DFT results

Crystal; Symmetry; Method; Calculated band gap [eV]
Bi6S2Se3Te4; Cm, monoclinic; TASK; 0.85